Simulation summary

Na on Sr's site in Ruddlesden-Popper Sr2SnO4 (I4/mmm) was studied in the study of a defect (r2SCAN, against HSE06's band edges, with one trapped carrier's self-interaction removed), where its dopant's formation energy in mid-gap equals 0.42 eV.

Sn on Sb's site in MgSb2S4 (C2/m) was studied in the study of a defect (r2SCAN+rVV10, against HSE06's band edges, with one trapped carrier's self-interaction removed), where its dopant's formation energy in mid-gap equals 0.46 eV.

Lithium replacing zinc in ordered Cd0.2Zn0.8Te (P3m1) was studied in the study of a defect (r2SCAN+rVV10, against HSE06's band edges), where its dopant's formation energy in mid-gap equals -0.31 eV.

Within the study of a defect (r2SCAN, against HSE06's band edges, with one trapped carrier's self-interaction removed), lithium replacing zinc in Rb2Zn2O3 (C2/m) is found to have a dopant's formation energy in mid-gap of 0.21 eV.

Sr on Ac's site in Ac3VO7 (P63) was studied in the study of a defect (r2SCAN, against HSE06's band edges, with one trapped carrier's self-interaction removed), where its dopant's formation energy in mid-gap equals 0.42 eV.

Lithium replacing zinc in 4H-ZnS (P63mc) was studied in the study of a defect (r2SCAN, against HSE06's band edges, with one trapped carrier's self-interaction removed), where its dopant's formation energy in mid-gap equals -0.17 eV.

Tin replacing antimony in CsSbSe2 (C2/c) was studied in the study of a defect (r2SCAN, against HSE06's band edges, with one trapped carrier's self-interaction removed), where its dopant's formation energy in mid-gap equals 0.54 eV.

Within the study of a defect (r2SCAN+rVV10, against HSE06's band edges, with one trapped carrier's self-interaction removed), Li on Zn's site in Zn2AsBr (I-42d) is found to have a dopant's formation energy in mid-gap of 1.32 eV.